formula & functional & remark & reaction energy at infinite separation of the adsorbed species [eV] \\
\hline
transfer of CH3 from adsorbed Si(CH3)2(OC(CH3)(CHC(CH3)(O))) to the Ru(0001) surface to leave adsorbed Si(CH3)(OC(CH3)(CHC(CH3)(O))) & rev-vdW-DF2 & not checked against measurements & -0.45 \\
cyclo[CCCH(O)CHCHCH]* + O* → cyclo[CCCCH(O)CHCH]* + OH* on Mo(321) & r2SCAN+rVV10//rev-vdW-DF2 & not checked against measurements & 0.76 \\